Calculated properties

C$_3$GeHf$_4$ in P6$_3$/mmc, neutral vacancy on the carbon sublattice (V$_\text{C}$) (site 1 of 2), 48 atoms/cell by DFT (r2SCAN) → mean outward relaxation of the nearest neighbours around the defect 0.103 Å, greatest distance moved by any host atom 0.103 Å